| compound | symmetry | system | theory | remark | result |
|---|---|---|---|---|---|
| ordered W0.5Mo0.5O3 | P4mm, No. 99 | - | GGA-PBE | doubtful | shortest distance from W to its first shell of neighbours 1.761 Å |
| Si3CSn2 | P3m1, No. 156 | under biaxial strain of +4.5% in the (0001) plane, other dimensions fixed | rev-vdW-DF2 | - | computed band gap 0.0 eV |